Computed values

r2SCAN+U predicts that MnVSbO6 (P21/c) (temperature: 300) has a four-phonon contribution to the total scattering rate of heat-carrying phonons at room temperature (BTE, r2SCAN+U) of 3.0 % and a phonon mean free path at 50% cumulative lattice thermal conductivity at room temperature (BTE, r2SCAN+U) of 38.5 nm.

r2SCAN+rVV10 gives the Sc-Bi compound Sc$_{2}$Bi (P4/nmm) a density of 6.82 g/cc, a formation energy with respect to competing phases of -28 meV per atom, an E$_{coh}$ of 4.32 eV/atom and an electronic DOS g(E$_{F}$) of 0.63 per eV per atom.

r²SCAN gives Pd5Au2 (C2/m) (remark: the magnetic order is undecided) a maximum local magnetic moment of 0.27 μ_B, a saturation magnetization of 0.13 T, a magnitude of the spin polarization at the Fermi level of 58 % and an E(lowest non-FM order) − E(FM) of 4 meV per magnetic atom.

phonons at Γ and the response to a field (r2SCAN) gives CdAg$_{2}$GeS$_{4}$ (Pna2$_{1}$) a zero-frequency dielectric constant ε(0) given to AMSET of 9.2 and a ħω_po of 29 meV.

r²SCAN gives AgLaOTe (P4/nmm) a magnetic moment of 0.00 μ_B/atom.

r²SCAN predicts that the aluminum titanium nitride AlTi$_{3}$N$_{4}$ (Pm$\bar{3}$m) has an rms Fermi velocity of 6.52 10⁵ m/s, an ω$_{p}$,a of 6.63 eV, a plasma frequency along the b axis of 6.63 eV and a plasma frequency ω$_{p}$ along c of 6.63 eV.

r2SCAN0 predicts that palmierite-type Nb$_{2}$Ba$_{3}$O$_{8}$ (R$\bar{3}$m) has a formation enthalpy of -3.19 eV/atom.

r²SCAN predicts that the titanium niobium carbide TiNb$_{3}$C$_{4}$ (Cmmm) has a ρ(300 K) for 8 nm × 8 nm wire (r2SCAN, SOC-corrected where applicable) of 27.2 uOhm cm, a Drude momentum relaxation time of electrons at room temperature in r2SCAN, with any spin-orbit coupling correction included of 5.3 fs, a phonon-limited resistivity at 77 K from the Ziman formula (r2SCAN, including any spin-orbit correction) of 2.20 uOhm cm, a r2SCAN plasma frequency of 6.46 eV, a d ln ρ$_{e}$-ph/dT at room temperature (r2SCAN, SOC-corrected where applicable) of 0.430 % per K and a r2SCAN electrical resistivity anisotropy ratio (max/min, including any SOC correction) of 1.01.

HSE predicts that pentacalcium trialuminate (Cmc2$_{1}$) has a calculated min. direct gap of 6.00 eV.

HSE predicts that benitoite-type TiBaSi$_{3}$O$_{9}$ (temperature: 300) has a HSE06 BTE lattice thermal conductivity κ$_{L}$ in the best-conducting direction at room temperature of 4.38 W/(m K), an average isotopically pure lattice thermal conductivity at room temperature (BTE, HSE06) of 3.14 W/(m K), a τ$_{4ph}$⁻¹/τ$_{tot}$⁻¹ for heat-carrying phonons at room temperature (HSE06, Boltzmann equation) of 7.0 %, a HSE06 BTE mean free path Λ$_{50}$ at 50% thermal conductivity accumulation at room temperature of 6.9 nm, a κ$_{lat}$ (a axis, 300 K, HSE06 BTE) of 2.45 W/(m K) and a BTE-calculated LTC along the b axis at room temperature using HSE06 of 2.45 W/(m K).

HSE06 with spin-orbit coupling where it matters, at 300 K gives PtSi3P2 (P1) a density of states effective mass for electrons m$_{de}$ with the HSE06 hybrid functional of 0.37 m₀.

AMSET without the carriers' screening of phonons (r2SCAN's bands fitted to HSE06's, with spin-orbit coupling) gives the silver zinc indium telluride AgZn$_{2}$InTe$_{4}$ (I$\bar{4}$) (temperature: 600, bands: hse06, carriers: electrons, doping: 19) an AMSET-predicted Seebeck coefficient α at 600 K for 10¹⁹ cm⁻³ electron doping of -148 μV/K, a peak n-type thermoelectric power factor S²σ at 600 K from AMSET of 6.8 μW/(cm K²), a peak n-type thermoelectric power factor S²σ at 600 K along the most favorable axis, from AMSET of 7.8 μW/(cm K²), an AMSET peak σS² along the most favourable axis divided by σS² along the least favourable axis at equal n-type doping and 600 K of 1.5 and a peak n-type ZT at 600 K with an assumed lattice thermal conductivity of 0.29.